r2SCAN+D3(BJ) gives silicon tetraiodide (SiI4) [I-43m] a median optical transition energy of 7.260 eV.

GGA-PBEsol predicts that Ca4AgAu2Bi [R-3m] has a calculated band-gap energy of 0.00 eV.

GGA-PBEsol predicts that the hafnium iron palladium phosphide Hf2FePdP2 [P-4m2] has an elastic stiffness c13 of 138.0 GPa, an elastic stiffness c33 of 217.9 GPa, an elastic stiffness c44 of 73.41 GPa, a Poisson's ratio from the Hill-averaged bulk and shear moduli of 0.332, a longitudinal acoustic velocity (polycrystalline average) of 5.106 km s⁻¹ and a shear sound speed (polycrystalline) of 2.562 km s⁻¹.

GGA-PBEsol predicts that the barium magnesium copper phosphide BaMgCu2P2 [P-3m1] (-1.5% biaxial strain in the (10-10) plane) has a mean atomic volume of 17.8 Å³/atom.

vdW-DF-cx predicts that intermetallic Zr2CrAg [P4/mmm] (+2% biaxial strain in the (001) plane, other dimensions held) has a N(E) within ~0.2 eV of EF of 1.086 states/eV per atom and a Fermi velocity averaged over the Fermi surface of 2.866 10⁵ m/s.

rMS-RPBEl predicts that intermetallic LuRuZn4 [F-43m] has a N(E) within ~0.2 eV of EF of 0.593 states/eV per atom.

r2SCAN+D3(BJ) predicts that C6H4F4Br2N2 [P-1] has a mean atomic volume of 13.3 Å³/atom.

r2SCAN meta-GGA gives Si2Ge3C [P3m1] a mean atomic volume of 18.1 Å³/atom.